Simulation summary

We ran r2SCAN on CuInSnTeSe3 (space group P1) and found that its volume is 28.4 Å³/atom.